Relaxed structures from a DFT study of Ca on Y's site next to F on O's site in Y2O3 (Ia-3)

They can include metastable forms and reference structures, such as a clean host or a free molecule. Learned potentials proposed many of the starting structures, and made any amorphous part.

A periodic cell (CaFO95Y63, charge +1, net moment 1 μB), relaxed in HSE06:
160
Lattice="0 -10.5872 -10.5872 10.5872 0 10.5872 -10.5872 -10.5872 0" pbc="T T T"
O -1.598 -11.857 -9.432
O -4.114 -14.257 -9.315
O -6.599 -16.865 -9.008
Ca -8.085 -18.573 -8.013
Y -4.864 -15.822 -7.904
Y -2.627 -13.21 -7.946
Y -0.339 -10.584 -7.932
O -6.558 -14.766 -6.934
O -4.02 -11.747 -6.897
O 1.266 -9.491 -6.833
F -6.391 -19.563 -6.584
O -4.155 -17.508 -6.556
O -1.154 -12.19 -6.562
O -1.611 -9.316 -6.455
O -9.02 -17.14 -6.436
O -3.671 -14.607 -6.446
Y -5.292 -13.228 -5.635
Y 0.007 -7.94 -5.639
Y -2.627 -16.234 -5.288
Y -7.957 -15.553 -5.307
Y -2.644 -10.928 -5.297
Y 2.583 -10.287 -5.254
Y -5.241 -18.475 -4.873
Y -0.011 -13.239 -4.948
O -3.681 -19.895 -4.134
O -6.887 -17.154 -4.133
O -1.611 -14.615 -4.144
O 1.594 -11.859 -4.137
O -3.691 -9.32 -4.13
O -1.165 -17.488 -4.032
O -6.454 -14.279 -4.036
O -4.138 -12.199 -4.029
O 1.151 -8.992 -4
O -1.162 -6.902 -4.017
O 4.032 -9.421 -3.757
O -4.022 -17.043 -3.682
O -9.319 -14.729 -3.691
O 1.267 -14.714 -3.687
O -1.274 -11.75 -3.687
Y -0.362 -15.877 -2.661
Y -7.944 -13.239 -2.656
Y -4.949 -10.606 -2.659
Y 5.641 -10.587 -2.652
Y -2.636 -7.939 -2.659
Y -2.63 -18.538 -2.63
Y -5.652 -15.87 -2.639
Y -2.647 -13.238 -2.648
Y 2.647 -13.226 -2.648
Y 0.331 -10.588 -2.629
Y 2.641 -7.941 -2.645
Y -0.348 -5.293 -2.649
O 1.252 -17.046 -1.661
O -1.272 -20.022 -1.604
O -4.023 -14.729 -1.61
O -6.561 -11.754 -1.608
O 4.021 -11.73 -1.614
O -1.272 -9.43 -1.6
O 1.268 -6.456 -1.607
O -1.157 -14.276 -1.274
O -9.427 -12.196 -1.273
O 1.157 -12.189 -1.271
O -4.137 -8.997 -1.272
O 6.449 -8.981 -1.275
O 4.132 -6.903 -1.273
O -1.167 -3.692 -1.267
O -1.609 -17.15 -1.166
O -6.901 -14.617 -1.165
O 3.676 -14.591 -1.178
O -3.685 -11.863 -1.164
O 6.894 -11.853 -1.164
O 1.606 -9.315 -1.155
O -1.617 -6.569 -1.146
Y -5.288 -13.252 -0.362
Y -0.012 -18.526 -0.348
Y 5.293 -13.223 -0.348
Y 0.003 -7.936 -0.343
Y 2.535 -16.167 -0.087
Y -2.643 -15.537 0.005
Y -7.94 -10.935 -0.01
Y 2.648 -10.928 0.004
Y -2.62 -10.263 -0.005
Y 7.939 -10.243 0.004
Y 2.646 -5.644 0.002
Y -2.649 -4.941 -0.009
Y -0.007 -13.225 0.346
Y -5.258 -8.03 0.298
Y 5.294 -7.939 0.348
Y 0.003 -2.648 0.343
O 1.598 -14.583 1.149
O -6.826 -9.344 1.146
O 1.114 -17.405 1.205
O -1.602 -11.856 1.164
O 3.689 -9.315 1.164
O -3.775 -6.569 1.158
O 6.896 -6.561 1.161
O 1.606 -4.023 1.164
O -4.133 -14.273 1.269
O -6.444 -12.221 1.26
O 4.138 -12.188 1.267
O -1.16 -8.979 1.272
O 9.437 -8.98 1.273
O 1.158 -6.898 1.273
O -1.272 -14.717 1.603
O 1.272 -11.738 1.606
O -4.002 -9.455 1.599
O 6.564 -9.43 1.602
O 4.022 -6.449 1.607
O -1.273 -4.142 1.604
O 1.278 -1.156 1.598
Y 2.644 -13.229 2.639
Y -5.616 -10.672 2.563
Y 4.95 -10.585 2.647
Y -2.641 -7.957 2.648
Y 0.347 -5.295 2.646
Y 5.637 -5.291 2.648
Y 2.632 -2.652 2.65
Y 0.343 -15.884 2.654
Y -2.637 -13.247 2.651
Y -0.342 -10.589 2.651
Y 2.65 -7.941 2.65
Y 7.94 -7.938 2.651
O -4.02 -11.748 3.676
O 1.269 -9.429 3.696
O -1.282 -6.456 3.679
O 9.305 -6.45 3.691
O 4.019 -4.12 3.696
O 1.171 -14.262 4.022
O -1.158 -12.189 4.026
O 4.134 -8.987 4.031
O 6.444 -6.895 4.029
O 1.158 -3.687 4.028
O 3.694 -11.87 4.138
O -1.612 -9.313 4.131
O 1.603 -6.562 4.142
O 6.894 -4.02 4.141
O 3.707 -1.215 4.112
Y 0.005 -7.944 4.947
Y 5.296 -2.643 4.946
Y -2.641 -10.937 5.292
Y 2.649 -10.246 5.293
Y 7.937 -5.641 5.295
Y 2.646 -4.948 5.302
Y 0.003 -13.237 5.638
Y 5.294 -7.94 5.646
O 1.604 -11.858 6.453
O 3.691 -6.563 6.484
O 8.981 -4.024 6.454
O 1.162 -8.982 6.569
O 4.139 -3.684 6.564
O 6.454 -1.597 6.557
O -1.27 -11.745 6.898
O 4.024 -9.431 6.907
O 6.56 -6.455 6.914
Y 0.346 -10.594 7.941
Y 2.64 -7.957 7.94
Y 4.947 -5.283 7.948
Y 7.941 -2.644 7.937
O 6.558 -4.128 8.987
O 1.607 -9.316 9.439
O 4.114 -6.876 9.402

A periodic cell (CaFO95Y63), relaxed in HSE06:
160
Lattice="0 -10.5872 -10.5872 10.5872 0 10.5872 -10.5872 -10.5872 0" pbc="T T T"
O -1.607 -11.862 -9.429
O -4.138 -14.276 -9.32
O -6.541 -17.003 -9.037
Ca -8.018 -18.504 -8.008
Y -4.966 -15.888 -7.955
Y -2.651 -13.237 -7.942
Y -0.337 -10.585 -7.928
O -6.564 -14.72 -6.895
O -4.025 -11.749 -6.898
O 1.269 -9.489 -6.828
F -6.383 -19.581 -6.564
O -4.168 -17.517 -6.553
O -1.162 -12.199 -6.561
O -3.689 -14.62 -6.452
O -1.615 -9.321 -6.458
O -9.033 -17.124 -6.407
Y -5.296 -13.238 -5.639
Y 0.012 -7.942 -5.643
Y -2.642 -16.223 -5.299
Y -7.954 -15.54 -5.304
Y -2.65 -10.933 -5.295
Y 2.579 -10.291 -5.256
Y -5.239 -18.476 -4.869
Y -0.016 -13.242 -4.946
O -3.68 -19.898 -4.128
O -6.886 -17.153 -4.13
O -1.612 -14.615 -4.137
O 1.594 -11.866 -4.131
O -3.69 -9.318 -4.133
O -1.163 -17.485 -4.024
O -6.45 -14.275 -4.017
O -4.135 -12.193 -4.021
O 1.151 -8.995 -3.996
O -1.163 -6.902 -4.021
O 4.03 -9.423 -3.751
O -4.023 -17.043 -3.678
O -9.32 -14.72 -3.685
O 1.265 -14.72 -3.692
O -1.272 -11.75 -3.686
Y -7.944 -13.233 -2.65
Y -0.349 -5.296 -2.652
Y -2.625 -18.536 -2.629
Y -5.652 -15.869 -2.636
Y -0.346 -15.883 -2.645
Y -2.648 -13.234 -2.645
Y 2.643 -13.247 -2.634
Y -4.948 -10.584 -2.643
Y 0.33 -10.591 -2.625
Y 5.64 -10.592 -2.649
Y -2.652 -7.939 -2.645
Y 2.64 -7.943 -2.646
O -1.272 -20.022 -1.604
O 1.268 -17.043 -1.63
O -4.022 -14.729 -1.607
O -6.562 -11.752 -1.604
O 4.018 -11.738 -1.616
O -1.271 -9.428 -1.598
O 1.272 -6.457 -1.61
O -1.157 -14.275 -1.27
O -9.432 -12.194 -1.273
O 1.157 -12.193 -1.266
O -4.133 -8.985 -1.265
O 6.448 -8.983 -1.275
O 4.131 -6.905 -1.272
O -1.162 -3.689 -1.272
O -1.607 -17.15 -1.16
O -6.902 -14.618 -1.16
O 3.687 -14.606 -1.165
O -3.687 -11.86 -1.155
O 6.894 -11.856 -1.165
O 1.607 -9.317 -1.154
O -1.603 -6.563 -1.158
Y -5.288 -13.248 -0.362
Y 0.004 -18.517 -0.341
Y 5.293 -13.236 -0.348
Y -0.002 -7.938 -0.345
Y 2.639 -16.225 0.009
Y -2.64 -15.535 0.006
Y -7.939 -10.928 -0.005
Y 2.648 -10.933 0.005
Y -2.647 -10.238 0.001
Y 7.942 -10.245 0.006
Y 2.643 -5.644 0.002
Y -2.649 -4.95 0.002
Y 5.295 -7.941 0.348
Y -0.004 -2.645 0.344
Y 0.003 -13.235 0.354
Y -5.315 -7.936 0.356
O 1.095 -17.416 1.226
O 1.612 -14.589 1.161
O -1.605 -11.855 1.163
O -6.837 -9.373 1.152
O 3.687 -9.314 1.16
O -3.674 -6.569 1.169
O 6.896 -6.561 1.157
O 1.604 -4.025 1.161
O -4.131 -14.274 1.268
O -6.445 -12.233 1.262
O 4.139 -12.186 1.266
O -1.157 -8.979 1.273
O 9.432 -8.989 1.272
O 1.156 -6.896 1.27
O -1.271 -14.717 1.607
O 1.27 -11.736 1.607
O -4.013 -9.44 1.619
O 6.562 -9.43 1.601
O 4.021 -6.449 1.606
O -1.27 -4.137 1.604
O 1.274 -1.161 1.6
Y -2.636 -13.242 2.649
Y 2.648 -13.233 2.649
Y -5.621 -10.664 2.556
Y -0.346 -10.586 2.648
Y 4.948 -10.587 2.648
Y -2.646 -7.943 2.645
Y 2.647 -7.94 2.649
Y 7.944 -7.941 2.648
Y 0.343 -5.294 2.645
Y 5.639 -5.292 2.647
Y 2.631 -2.651 2.646
Y 0.348 -15.886 2.656
O -4.021 -11.751 3.678
O 1.269 -9.425 3.689
O 9.302 -6.454 3.686
O -1.279 -6.448 3.692
O 4.02 -4.121 3.69
O 1.165 -14.253 4.028
O -1.16 -12.189 4.027
O 4.133 -8.98 4.023
O 6.445 -6.898 4.022
O 1.155 -3.685 4.024
O 3.694 -11.853 4.138
O -1.604 -9.316 4.14
O 1.6 -6.56 4.134
O 6.893 -4.022 4.139
O 3.702 -1.222 4.112
Y 0.001 -7.941 4.949
Y 5.294 -2.642 4.944
Y -2.64 -10.936 5.291
Y 2.648 -10.241 5.294
Y 7.94 -5.646 5.292
Y 2.645 -4.945 5.294
Y 0.003 -13.234 5.643
Y 5.293 -7.941 5.64
O 3.688 -6.56 6.444
O 1.605 -11.855 6.454
O 8.98 -4.024 6.45
O 1.154 -8.984 6.562
O 4.13 -3.68 6.56
O 6.452 -1.599 6.557
O -1.272 -11.744 6.899
O 4.024 -9.431 6.896
O 6.561 -6.454 6.9
Y 0.347 -10.587 7.942
Y 2.646 -7.938 7.939
Y 4.943 -5.297 7.94
Y 7.94 -2.65 7.939
O 6.562 -4.136 8.98
O 4.133 -6.905 9.302
O 1.608 -9.316 9.432

A periodic cell (CaFO95Y63, charge -1, net moment 1 μB), relaxed in HSE06:
160
Lattice="0 -10.5872 -10.5872 10.5872 0 10.5872 -10.5872 -10.5872 0" pbc="T T T"
O -1.638 -11.854 -9.427
O -4.146 -14.278 -9.31
O -6.565 -17.031 -8.978
Y -7.943 -18.542 -7.927
Y -4.948 -15.876 -7.936
Y -2.65 -13.228 -7.941
Y -0.331 -10.594 -7.949
O -6.565 -14.718 -6.899
O -4.032 -11.742 -6.893
O 1.287 -9.44 -6.879
O -4.139 -17.488 -6.565
O -1.17 -12.188 -6.568
O -6.443 -19.622 -6.545
O -8.975 -17.152 -6.451
O -3.693 -14.612 -6.443
O -1.603 -9.313 -6.448
Y -5.295 -13.23 -5.64
Y 0.012 -7.954 -5.643
Y -2.643 -16.231 -5.289
Y -7.939 -15.526 -5.292
Y -2.645 -10.933 -5.296
Y 2.692 -10.224 -5.173
Y -0.002 -13.252 -4.968
Y -5.292 -18.519 -4.934
O 1.541 -11.838 -4.174
O -3.694 -19.922 -4.149
O -6.9 -17.12 -4.134
O -1.612 -14.618 -4.13
O -3.689 -9.317 -4.136
O -1.156 -17.488 -4.023
O -6.449 -14.268 -4.023
O -4.139 -12.193 -4.025
O 1.182 -8.979 -4.011
O -1.147 -6.911 -4.02
O -4.023 -17.042 -3.687
O -9.314 -14.725 -3.689
O 1.283 -14.7 -3.684
O -1.29 -11.742 -3.682
O 4.027 -9.301 -3.62
Y 2.718 -13.163 -2.724
Y 5.588 -10.658 -2.733
Y -4.947 -10.588 -2.651
Y -2.646 -7.939 -2.65
Y -2.659 -18.545 -2.641
Y -5.638 -15.869 -2.641
Y -0.334 -15.872 -2.65
Y -7.939 -13.232 -2.642
Y -2.647 -13.236 -2.65
Y 0.333 -10.593 -2.644
Y 2.643 -7.901 -2.621
Y -0.344 -5.294 -2.639
O -1.269 -20.02 -1.608
O 1.27 -17.039 -1.602
O -4.019 -14.723 -1.603
O -6.562 -11.749 -1.626
O -1.275 -9.43 -1.605
O 1.259 -6.438 -1.586
O 4.03 -11.728 -1.538
O -1.159 -14.276 -1.27
O -9.428 -12.196 -1.289
O 1.165 -12.178 -1.285
O -4.137 -8.977 -1.272
O 6.44 -8.985 -1.28
O 4.138 -6.875 -1.26
O -1.148 -3.706 -1.259
O -1.605 -17.153 -1.16
O -6.895 -14.602 -1.151
O 3.696 -14.6 -1.167
O -3.684 -11.852 -1.163
O 6.893 -11.864 -1.175
O 1.595 -9.307 -1.152
O -1.613 -6.569 -1.155
Y -0.001 -18.533 -0.346
Y -5.295 -13.22 -0.341
Y 5.292 -13.233 -0.341
Y -0.002 -7.939 -0.34
Y 2.646 -16.215 -0.007
Y -2.65 -15.538 0.002
Y -7.94 -10.937 0.008
Y 2.643 -10.927 0.004
Y -2.644 -10.24 -0.011
Y 7.919 -10.243 -0.016
Y 2.636 -5.633 0.012
Y -2.646 -4.945 0.007
Y 0.006 -13.232 0.334
Y -5.296 -7.917 0.336
Y 5.296 -7.939 0.339
Y -0.002 -2.637 0.348
O 1.518 -4.076 1.085
O 1.601 -14.61 1.158
O -6.391 -12.118 1.235
O -1.611 -11.858 1.154
O -6.892 -9.287 1.152
O 3.691 -9.314 1.161
O -3.689 -6.562 1.163
O 6.899 -6.563 1.161
O 1.163 -17.49 1.275
O -4.136 -14.278 1.276
O 4.133 -12.195 1.289
O -1.165 -8.985 1.269
O 9.424 -8.979 1.268
O 1.161 -6.929 1.275
O 1.234 -1.115 1.536
O -1.271 -14.719 1.606
O 1.262 -11.751 1.605
O -4.019 -9.419 1.591
O 6.559 -9.427 1.606
O 4.021 -6.442 1.62
O -1.297 -4.133 1.619
Ca 2.614 -2.728 2.544
Y 0.348 -15.883 2.646
Y 2.645 -13.231 2.647
Y -5.602 -10.552 2.577
Y -0.352 -10.591 2.645
Y 4.945 -10.585 2.647
Y 2.647 -7.94 2.647
Y 7.94 -7.941 2.645
Y 0.338 -5.288 2.641
Y -2.661 -13.24 2.65
Y -2.641 -7.934 2.651
Y 5.627 -5.275 2.673
O -4.079 -11.751 3.699
O 1.268 -9.442 3.688
O -1.278 -6.462 3.69
O 9.326 -6.457 3.691
O 4.062 -4.125 3.753
O 1.155 -14.276 4.021
O -1.169 -12.196 4.019
O 4.139 -8.985 4.027
O 6.457 -6.894 4.029
O 1.11 -3.752 4.04
F 3.597 -1.258 4.003
O 3.684 -11.857 4.137
O -1.607 -9.322 4.127
O 1.606 -6.586 4.135
O 6.921 -4.013 4.158
Y 0.001 -7.944 4.945
Y 5.289 -2.644 5.017
Y -2.643 -10.95 5.296
Y 2.649 -10.24 5.294
Y 7.95 -5.641 5.297
Y 2.641 -4.947 5.274
Y 0.004 -13.236 5.642
Y 5.292 -7.936 5.641
O 1.615 -11.859 6.444
O 3.686 -6.582 6.453
O 9.004 -4.035 6.459
O 1.162 -8.982 6.561
O 4.162 -3.755 6.57
O 6.575 -1.679 6.556
O -1.239 -11.744 6.896
O 4.025 -9.43 6.9
O 6.572 -6.455 6.901
Y 0.357 -10.587 7.94
Y 2.645 -7.939 7.938
Y 4.95 -5.299 7.947
Y 7.972 -2.65 7.961
O 6.572 -4.141 8.992
O 4.128 -6.898 9.322
O 1.608 -9.313 9.427

A periodic cell (CaFO95Y63, charge +1, net moment 1 μB), relaxed in DD-r2SCAN (26.7% exact exchange):
160
Lattice="0 -10.5661 -10.5661 10.5661 0 10.5661 -10.5661 -10.5661 0" pbc="T T T"
O -1.594 -11.832 -9.414
O -4.107 -14.226 -9.296
O -6.6 -16.833 -8.962
Ca -8.074 -18.547 -7.995
Y -4.849 -15.783 -7.881
Y -2.621 -13.182 -7.931
Y -0.337 -10.563 -7.918
O -6.541 -14.732 -6.919
O -4.013 -11.723 -6.883
O 1.262 -9.475 -6.82
F -6.388 -19.526 -6.57
O -4.148 -17.473 -6.544
O -1.151 -12.165 -6.549
O -8.995 -17.109 -6.427
O -3.659 -14.576 -6.43
O -1.608 -9.297 -6.443
Y -5.284 -13.2 -5.622
Y 0.008 -7.924 -5.627
Y -2.622 -16.2 -5.276
Y -7.938 -15.523 -5.298
Y -2.639 -10.905 -5.286
Y 2.58 -10.267 -5.246
Y -5.234 -18.44 -4.869
Y -0.01 -13.212 -4.94
O -3.675 -19.856 -4.128
O -6.874 -17.12 -4.126
O -1.608 -14.586 -4.135
O 1.592 -11.836 -4.128
O -3.683 -9.302 -4.123
O -1.164 -17.454 -4.025
O -6.44 -14.251 -4.027
O -4.129 -12.175 -4.021
O 1.15 -8.973 -3.993
O -1.158 -6.888 -4.011
O 4.024 -9.402 -3.751
O -4.015 -17.01 -3.676
O -9.3 -14.7 -3.684
O 1.264 -14.685 -3.679
O -1.27 -11.726 -3.679
Y -0.361 -15.845 -2.657
Y -7.928 -13.212 -2.65
Y -4.941 -10.585 -2.655
Y -2.63 -7.925 -2.655
Y -2.627 -18.501 -2.627
Y -5.638 -15.839 -2.634
Y -2.641 -13.211 -2.643
Y 2.642 -13.199 -2.644
Y 0.33 -10.568 -2.625
Y 5.628 -10.566 -2.647
Y 2.636 -7.925 -2.64
Y -0.346 -5.283 -2.644
O 1.246 -17.013 -1.661
O -1.27 -19.982 -1.603
O -4.014 -14.7 -1.607
O -6.548 -11.729 -1.604
O 4.013 -11.707 -1.612
O -1.268 -9.411 -1.598
O 1.266 -6.444 -1.605
O -1.154 -14.247 -1.271
O -9.408 -12.172 -1.27
O 1.156 -12.166 -1.268
O -4.128 -8.98 -1.271
O 6.436 -8.963 -1.274
O 4.124 -6.889 -1.271
O -1.165 -3.686 -1.265
O -1.607 -17.115 -1.165
O -6.887 -14.587 -1.162
O 3.668 -14.563 -1.175
O -3.678 -11.839 -1.161
O 6.88 -11.829 -1.162
O 1.603 -9.297 -1.154
O -1.614 -6.556 -1.144
Y -5.277 -13.224 -0.358
Y -0.013 -18.49 -0.348
Y 5.282 -13.196 -0.346
Y 0.004 -7.921 -0.341
Y 2.525 -16.135 -0.095
Y -2.638 -15.507 0.005
Y -7.925 -10.911 -0.009
Y 2.642 -10.905 0.004
Y -2.615 -10.245 -0.007
Y 7.923 -10.223 0.003
Y 2.64 -5.63 0.002
Y -2.647 -4.935 -0.009
Y -0.006 -13.199 0.345
Y -5.248 -8.014 0.288
Y 5.284 -7.923 0.346
Y 0.002 -2.643 0.339
O 1.598 -14.557 1.147
O -6.815 -9.319 1.146
O 1.116 -17.373 1.2
O -1.599 -11.833 1.161
O 3.681 -9.296 1.161
O -3.778 -6.552 1.155
O 6.883 -6.547 1.158
O 1.603 -4.014 1.161
O -4.124 -14.243 1.267
O -6.432 -12.193 1.258
O 4.13 -12.164 1.264
O -1.159 -8.96 1.268
O 9.418 -8.962 1.269
O 1.155 -6.884 1.27
O -1.267 -14.688 1.6
O 1.269 -11.715 1.604
O -3.996 -9.434 1.594
O 6.551 -9.41 1.599
O 4.014 -6.436 1.604
O -1.272 -4.134 1.601
O 1.275 -1.153 1.595
Y 0.343 -15.854 2.647
Y -2.631 -13.221 2.646
Y 2.641 -13.203 2.634
Y -5.604 -10.645 2.561
Y -0.34 -10.567 2.645
Y 4.942 -10.563 2.642
Y -2.638 -7.938 2.639
Y 2.645 -7.924 2.644
Y 7.924 -7.922 2.645
Y 0.344 -5.284 2.641
Y 5.624 -5.28 2.643
Y 2.627 -2.645 2.644
O -4.012 -11.723 3.668
O 1.266 -9.409 3.687
O -1.282 -6.442 3.671
O 9.289 -6.437 3.683
O 4.011 -4.111 3.687
O 1.17 -14.235 4.013
O -1.155 -12.165 4.018
O 4.125 -8.967 4.022
O 6.432 -6.881 4.021
O 1.156 -3.679 4.02
O 3.686 -11.844 4.129
O -1.611 -9.294 4.12
O 1.598 -6.548 4.133
O 6.881 -4.012 4.132
O 3.7 -1.212 4.104
Y 0.004 -7.929 4.938
Y 5.286 -2.638 4.938
Y -2.635 -10.913 5.281
Y 2.642 -10.227 5.282
Y 7.922 -5.628 5.284
Y 2.641 -4.94 5.291
Y 0.004 -13.211 5.625
Y 5.283 -7.924 5.631
O 1.601 -11.834 6.44
O 8.963 -4.016 6.441
O 3.684 -6.55 6.467
O 6.442 -1.594 6.544
O 1.159 -8.964 6.554
O 4.131 -3.677 6.551
O -1.267 -11.722 6.884
O 4.016 -9.413 6.892
O 6.547 -6.443 6.9
Y 0.344 -10.573 7.924
Y 2.638 -7.94 7.923
Y 4.938 -5.277 7.933
Y 7.925 -2.64 7.921
O 6.544 -4.121 8.97
O 1.604 -9.298 9.418
O 4.101 -6.862 9.382

A periodic cell (CaFO95Y63), relaxed in DD-r2SCAN (26.7% exact exchange):
160
Lattice="0 -10.5661 -10.5661 10.5661 0 10.5661 -10.5661 -10.5661 0" pbc="T T T"
O -1.603 -11.838 -9.41
O -4.129 -14.246 -9.302
O -6.528 -16.97 -9.015
Ca -7.998 -18.467 -7.989
Y -4.957 -15.855 -7.939
Y -2.644 -13.21 -7.926
Y -0.334 -10.563 -7.914
O -6.55 -14.689 -6.881
O -4.016 -11.725 -6.885
O 1.269 -9.468 -6.818
F -6.378 -19.544 -6.549
O -4.16 -17.484 -6.542
O -1.159 -12.173 -6.548
O -9.011 -17.091 -6.394
O -3.681 -14.591 -6.439
O -1.611 -9.302 -6.445
Y -5.284 -13.211 -5.626
Y 0.013 -7.926 -5.631
Y -2.637 -16.189 -5.288
Y -7.936 -15.51 -5.293
Y -2.644 -10.909 -5.285
Y 2.576 -10.269 -5.249
Y -5.232 -18.441 -4.864
Y -0.015 -13.215 -4.938
O -3.674 -19.858 -4.121
O -6.872 -17.118 -4.123
O -1.609 -14.586 -4.128
O 1.592 -11.842 -4.122
O -3.681 -9.299 -4.124
O -1.161 -17.45 -4.016
O -6.436 -14.246 -4.009
O -4.126 -12.169 -4.012
O 1.149 -8.976 -3.99
O -1.159 -6.889 -4.013
O -4.015 -17.009 -3.672
O -9.299 -14.691 -3.677
O 1.262 -14.691 -3.684
O -1.269 -11.726 -3.678
O 4.023 -9.404 -3.745
Y -2.62 -18.498 -2.625
Y -0.343 -15.851 -2.639
Y -5.637 -15.838 -2.631
Y -7.927 -13.205 -2.644
Y -2.642 -13.207 -2.639
Y 2.637 -13.22 -2.629
Y -4.939 -10.563 -2.637
Y 0.329 -10.57 -2.621
Y 5.627 -10.57 -2.645
Y -2.646 -7.922 -2.639
Y 2.635 -7.926 -2.642
Y -0.346 -5.285 -2.647
O -1.269 -19.982 -1.601
O 1.266 -17.009 -1.626
O -4.013 -14.699 -1.604
O -6.548 -11.727 -1.6
O 4.011 -11.714 -1.613
O -1.268 -9.409 -1.595
O 1.27 -6.444 -1.607
O -1.154 -14.246 -1.267
O -9.412 -12.169 -1.27
O 1.155 -12.168 -1.263
O -4.124 -8.966 -1.261
O 6.435 -8.964 -1.273
O 4.124 -6.891 -1.27
O -1.158 -3.681 -1.269
O -1.604 -17.116 -1.158
O -6.887 -14.588 -1.157
O 3.68 -14.577 -1.162
O -3.679 -11.836 -1.152
O 6.88 -11.832 -1.163
O 1.605 -9.298 -1.153
O -1.599 -6.55 -1.156
Y -5.277 -13.221 -0.358
Y 0.005 -18.48 -0.338
Y 5.282 -13.21 -0.345
Y -0.001 -7.922 -0.343
Y 2.634 -16.192 0.01
Y -2.633 -15.505 0.006
Y -7.923 -10.903 -0.003
Y 2.643 -10.909 0.005
Y -2.641 -10.218 0.002
Y 7.926 -10.226 0.005
Y 2.639 -5.63 0.002
Y -2.643 -4.941 0.001
Y 5.285 -7.924 0.346
Y -0.003 -2.639 0.342
Y 0.003 -13.208 0.352
Y -5.304 -7.919 0.355
O 1.094 -17.383 1.225
O 1.61 -14.56 1.159
O -1.602 -11.831 1.161
O -6.825 -9.352 1.155
O 3.68 -9.295 1.158
O -3.666 -6.554 1.167
O 6.882 -6.547 1.155
O 1.602 -4.016 1.159
O -4.122 -14.245 1.267
O -6.432 -12.206 1.261
O 4.131 -12.161 1.263
O -1.154 -8.961 1.27
O 9.413 -8.97 1.269
O 1.154 -6.882 1.267
O -1.267 -14.687 1.605
O 1.268 -11.712 1.604
O -4.005 -9.419 1.618
O 6.549 -9.41 1.598
O 4.014 -6.435 1.602
O -1.267 -4.128 1.601
O 1.271 -1.159 1.598
Y -2.631 -13.215 2.645
Y 2.643 -13.205 2.643
Y -5.608 -10.638 2.555
Y -0.343 -10.565 2.643
Y 4.94 -10.565 2.643
Y -2.639 -7.926 2.639
Y 2.642 -7.924 2.644
Y 7.929 -7.924 2.642
Y 0.341 -5.283 2.64
Y 5.627 -5.28 2.642
Y 2.627 -2.644 2.641
Y 0.348 -15.854 2.651
O -4.013 -11.726 3.672
O 1.267 -9.405 3.682
O -1.276 -6.435 3.685
O 9.285 -6.441 3.679
O 4.012 -4.111 3.682
O 1.164 -14.224 4.02
O -1.157 -12.165 4.02
O 4.126 -8.961 4.015
O 6.433 -6.883 4.014
O 1.153 -3.677 4.016
O 3.687 -11.829 4.129
O -1.601 -9.297 4.132
O 1.598 -6.546 4.126
O 6.88 -4.013 4.132
O 3.696 -1.218 4.105
Y 0.002 -7.925 4.941
Y 5.284 -2.636 4.937
Y -2.634 -10.912 5.281
Y 2.643 -10.221 5.283
Y 7.925 -5.632 5.282
Y 2.64 -4.936 5.284
Y 0.004 -13.207 5.63
Y 5.283 -7.924 5.627
O 1.603 -11.831 6.442
O 3.681 -6.547 6.431
O 8.963 -4.016 6.437
O 1.153 -8.965 6.549
O 4.122 -3.672 6.547
O 6.44 -1.596 6.545
O -1.268 -11.72 6.886
O 4.016 -9.412 6.883
O 6.548 -6.44 6.886
Y 0.346 -10.565 7.927
Y 2.641 -7.921 7.924
Y 4.936 -5.286 7.925
Y 7.925 -2.644 7.924
O 6.549 -4.127 8.962
O 4.126 -6.891 9.285
O 1.606 -9.298 9.414
